Simulation summary

At the DFT (PBE) level, hexagonal BaReH$_{9}$ (barium nonahydridorhenate) [#194] shows a formation energy of -0.27 eV/atom.

According to DFT (PBEsol), Y5Sb3 [P63/mcm] (+2% uniaxial strain along [1-100]) has a density of states within about 0.4 eV of the Fermi level of 0.770 states/eV per atom, an energy relative to the unstrained cell of 3.595 meV/atom and a uniaxial stress, positive in tension of 2.135 GPa.

According to MACE-MPA-0 (machine-learned potential), rhombohedral Nb$_{3}$Mo$_{3}$Co$_{7}$ [#160] (uniaxially strained by +2% along [0001], zero transverse strain) has an energy relative to the unstrained cell of 5.641 meV/atom and a uniaxial stress, positive in tension of 6.702 GPa.

At the PBE+D3(BJ) level, hexagonal K$_{6}$ZnTe$_{4}$ [#186] shows an electron effective mass of 0.26 m_e.

According to HSE06@PBE, a 2D sheet of GaTe (gallium telluride) (biaxial in-plane strain ε = +1.5%) has an ionization potential of 5.60 eV.

At the DFT (PBE) level, rock-salt scandium arsenide (+2% (001) biaxial strain, out-of-plane dimension fixed) shows a lowest optical phonon at the zone centre (negative if imaginary) of 204.7 cm⁻¹.

According to PET-OMat-S (machine-learned potential), monoclinic ordered MoAs$_{0.75}$P$_{0.25}$ [#5] (biaxially strained by +1% in the (100) plane) has an energy relative to the unstrained cell of 3.506 meV/atom and a mean in-plane stress, positive in tension of 3.485 GPa.

At the PET-OMat-S (machine-learned potential) level, monoclinic RuPtPd$_{2}$Si$_{4}$ [#6] shows a bulk modulus of 159 GPa.

According to DFT-LDA, NaMgGa8 [C2/m] (remark: doubtful: it includes the strain energy of another functional's geometry) has a formation energy of -0.10 eV/atom.

At the DFT (PBEsol) level, orthorhombic ordered Zr$_{0.5}$Hf$_{0.5}$Si [#47] (fixed ZrTaSi$_{2}$ cell) shows a density of states within about 0.2 eV of the Fermi level of 0.443 states/eV per atom and a mean Fermi velocity of 4.544 10⁵ m/s.

At the DFT (PBEsol) level, monoclinic MnNi$_{2}$CoB$_{2}$ [#8] shows a computed band gap of 0.00 eV.

At the DFT-LDA level, cubic YTe (yttrium monotelluride) [#225] (fixed LaTe cell) shows a computed band gap of 0.00 eV. Experiment gives unstrained YTe (Fm-3m) a band gap of 0 eV (a metal, no gap).

According to r2SCAN meta-GGA, trigonal CuGaS$_{2}$ (copper gallium sulfide) [#156] (+2% (10-10) biaxial strain, out-of-plane dimension fixed) (remark: doubtful: the average over energy may be far from the value at the Fermi level itself, and can even change the other way) has a density of states within about 0.2 eV of the Fermi level of 0.120 states/eV per atom.

According to revPBE, tetragonal Mg$_{2}$PdZn [#123] (uniaxially strained by -0.5% along [001]) (remark: doubtful) has a mean Fermi velocity of 9.905 10⁵ m/s.

At the DFT (PBEsol) level, tetragonal MgLaLuO$_{4}$ [#107] shows a lattice constant a of 3.808 Å, a lattice constant c of 11.97 Å, a density of 7.694 g/cm³, a mean distance to the nearest neighbour of 2.046 Å, a shortest distance from O to its first shell of neighbours of 1.905 Å and a longest distance from O to its first shell of neighbours of 2.288 Å.

According to HSE06@PBE, spinel zinc gallate has a computed band gap of 3.97 eV.

At the DFT (PBE) level, trigonal RuNi$_{2}$Si$_{6}$ [#164] shows a lattice constant a of 3.883 Å, a lattice constant c of 9.637 Å, a density of 5.106 g/cm³ and a mean distance to the nearest neighbour of 2.370 Å.

According to HSE06 hybrid DFT, Li2O [Pn-3m] has a computed smallest direct gap of 4.728 eV.

At the DFT (PBEsol) level, orthorhombic HfVSiGe [#25] (at 10 GPa) shows a density of states within about 0.2 eV of the Fermi level of 0.481 states/eV per atom.

At the WC level, tetragonal IrPd$_{3}$Si$_{4}$ [#99] shows a density of states within about 0.2 eV of the Fermi level of 0.208 states/eV per atom.

According to PBE0@PBE, a 2D sheet of GeBi$_{2}$Te$_{4}$ (remark: doubtful) has an electron affinity of 3.85 eV.

At the SevenNet-l3i5 (machine-learned potential) level, DyFeCo4 [P-6m2] (-1% biaxial strain in the (0001) plane) shows a volume of 13.8 Å³/atom.

At the DFT (PBEsol) level, YSc2In2N5 [Imm2] shows a longest distance from In to its first shell of neighbours of 2.393 Å.

At the DFT (PBEsol) level, WZ indium phosphide shows a shear modulus (Hill average) of 31.81 GPa, a Young's modulus (Hill average) of 82.38 GPa, an elastic constant C11 of 113.0 GPa, an elastic constant C12 of 49.28 GPa and an elastic constant C13 of 36.91 GPa. In the lab, InP (F-43m) shows a shear modulus of 33 GPa and a Young's modulus of 86 GPa.